Q: What does DFT-PBEsol give for AlZn$_2$AuLa (Imm2, No. 44)?
A: The electronic density of states near the Fermi level (within about 0.2 eV) is 0.614 states/eV per atom, the G$_{Hill}$ is 29.79 GPa, the Young's modulus (Voigt–Reuss–Hill average) is 80.48 GPa, the ħω_p (directional average) is 4.697 eV, the orientationally averaged ρλ figure of merit is 12.95 10⁻¹⁶ Ω m² and the Poisson's ratio (Voigt–Reuss–Hill average) is 0.351.

Task: estimate the DFT (r2SCAN) result for HgCaF$_4$ (P4/mmm, No. 123).
Answer: mean atomic volume 14 A^3/atom